Simulation summary

A (100)-oriented film of In3Y4Mg (around 10 Å thick, {110} surface in the parent cubic setting, substitutional Pb on the outermost In sites) was studied in hybrid DFT (HSE06), where its work function equals 3.69 eV.